DFT results

HSE predicts that ZnGe2Br6 (C2/c) has a calculated smallest valence-to-conduction band separation at the same k-point of 2.95 eV and a calculated band-gap energy (incl. SOC) of 2.92 eV.